DFT results

metal-ferroelectric-metal stack of (001)-oriented Pca2_1 HfO₂ and Si-terminated MoSi₂(001) at zero bias, 8 cation planes thick, tetragonal MoSi2 strained to fit the film, abrupt single-domain model, polarization counted from cubic fluorite, polarized from bottom to top, with one O moved from the film's outermost layer into the electrode at the bottom interface, one per 52 Å², neutral cell
functional: RPBE on r²SCAN+rVV10 geometries
remark: the same calculation in r2SCAN+rVV10 missed its lab check
energy to transfer that O atom into the electrode: 3.63 eV

polar Pca2_1 ZrO₂(001) slab between two CoAl(110) electrodes held at the same potential, 8 cation planes thick, CsCl-type CoAl strained to fit the film, abrupt single-domain model, polarization counted from cubic fluorite, polarized from bottom to top, with one O moved from the film's outermost layer into the electrode at the top interface, one per 80 Å², neutral cell
functional: LDA on r²SCAN+rVV10 geometries
remark: the same calculation in r2SCAN+rVV10 missed its lab check; the electrode is strained by up to 6.5%
energy to transfer that O atom into the electrode: 2.20 eV

TaC/o-Hf₀.₅Zr₀.₅O₂/TaC stack in short circuit ((001)-oriented Pca2_1 film, Ta-terminated (111) electrodes), 8 cation planes thick, ordered alloy, rock-salt TaC strained to fit the film, abrupt single-domain model, polarization counted from cubic fluorite, polarized from bottom to top, with one O moved from the film's outermost layer into the electrode at the top interface, one per 79 Å², neutral cell
functional: LDA on r²SCAN+rVV10 geometries
remark: the same calculation in r2SCAN+rVV10 missed its lab check; an electrode reconstructed; the defect may be spread over several sites
energy to transfer that O atom into the electrode: 2.94 eV

a shorted capacitor of polar (Pca21) Hf0.5Zr0.5O2 (001) between O-ended RuO2(100) electrodes, 8 cation planes thick, ordered alloy, rutile RuO2 strained to fit the film, abrupt single-domain model, polarization counted from cubic fluorite, polarized from bottom to top, with one O moved from the film's outermost layer into the electrode at the top interface, one per 79 Å², neutral cell
functional: LDA on r²SCAN+rVV10 geometries
remark: the same calculation in r2SCAN+rVV10 missed its lab check; the film became distorted at an interface
energy to transfer that O atom into the electrode: 4.78 eV